{"compound": "RbNiMn3O8", "space_group": "No. 12", "method": "PBE+U", "mean atomic volume [Å^3/atom]": 15.7}
{"compound": "V2MnCoP2", "space_group": "No. 160", "method": "DFT-PBE", "D_calc [g/cm^3]": 5.979, "mean nearest-neighbour distance [Å]": 2.296, "cell length a [Å]": 3.801, "cell parameter along the c axis [Å]": 18.49, "average of the 4 shortest interatomic distances from the P site [Å]": 2.323}
{"compound": "LiFeS2O8", "space_group": "C2/m", "method": "HSEsol", "computed E_gap [eV]": 3.04}
{"compound": "M'-type YTaO4", "system": "-0.8% (001) biaxial strain", "method": "DFT-PBE", "remark": "without LO-TO splitting", "highest phonon wavenumber at q = 0 (without LO–TO splitting) [1/cm]": 794, "experiment": "unstrained YTaO4 (M' (modified monoclinic), P2/c): highest zone-centre phonon 818 cm⁻¹ (powder, Raman-active modes only, Raman spectroscopy)"}
{"compound": "Rb2InAlSe4", "space_group": "No. 121", "method": "DFT-PBEsol", "mean atomic volume [Å^3/atom]": 28.6}
{"compound": "ordered Sc0.5In0.5N", "space_group": "No. 123", "system": "-0.5% strain applied along the [110] axis", "method": "LAK", "remark": "doubtful", "hole conductivity effective mass (directional harmonic mean) [mₑ]": 0.553}
{"compound": "GaAl2BSb4", "space_group": "No. 25", "method": "DFT-PBEsol", "θD from elastic constants [K]": 286.1}
{"compound": "ordered Ge1.5Si1.5N4", "space_group": "No. 174", "system": "-3% (0001) biaxial strain", "method": "DFT-PBEsol", "remark": "doubtful", "smallest first-neighbour distance of germanium [Å]": 1.798, "first-shell Ge bond distance (max.) [Å]": 1.828}
{"compound": "HgZn5Se3Te3", "space_group": "No. 156", "method": "WC", "mean atomic volume [Å^3/atom]": 27.0}
{"compound": "BaSrZr2O6", "space_group": "No. 123", "system": "external pressure of 4.5 GPa", "method": "GLLB-SC", "computed lowest direct band-gap energy E_dir [eV]": 6.395}
{"compound": "ordered Ni2In0.4Al0.6", "space_group": "No. 58", "method": "DFT-PBE", "formation energy from the elements [eV/atom]": -0.26}
{"compound": "wurtzite GaP", "space_group": "P63mc", "system": "+2.4% uniaxial strain along [11-20], other dimensions held", "method": "GFN1-xTB (tight binding)", "ΔE vs. the undeformed cell [meV per atom]": 4.783, "uniaxial normal stress (compression negative) [GPa]": 2.787}
{"compound": "B4NP3", "space_group": "R3m", "method": "BLYP", "remark": "doubtful: it includes the strain energy of another functional's geometry", "formation energy from the elements [eV/atom]": -0.32}
{"compound": "Hf4CN3", "space_group": "C2/m", "system": "started as C2/m (form 2)", "method": "r2SCAN+rVV10", "remark": "doubtful: it includes the strain energy of another functional's geometry", "formation energy from the elements [eV/atom]": -1.91}
{"compound": "CsCeO2", "space_group": "No. 123", "system": "+1% strain applied along the [001] axis", "method": "PET-OMat-S (machine-learned potential)", "ΔE vs. the undeformed cell [meV per atom]": 0.358, "uniaxial normal stress (compression negative) [GPa]": 0.362}
{"compound": "ordered CaTe0.75Se0.25", "space_group": "No. 221", "method": "SevenNet-0 (machine-learned potential)", "formation energy from the elements [eV/atom]": -1.73}